We ran HSE06 on CdSbTe2Cl (C2/m) and found that its incompressibility is 20 GPa.

When Ir2TiSc (#123) is calculated with PET-OMat-S (machine-learned potential), the incompressibility is 178 GPa.

We ran HSE06 on Ir2PdSi2 (#164) and found that its incompressibility is 216 GPa.

When Ba2WGaO6 (Fm-3m) is calculated with PBEsol, the incompressibility is 173 GPa.

When UGe3 (Pm-3m) is calculated with r2SCAN, the incompressibility is 117 GPa.

We ran PBEsol on SrGeF (#166) and found that its incompressibility is 60 GPa.

We ran PET-OMat-S+D3(BJ) (machine-learned potential) on Al3Se2S (#156) and found that its incompressibility is 31 GPa.

When Ga3Ni2Y2 (#12) is calculated with PET-OMat-S (machine-learned potential), the incompressibility is 90 GPa.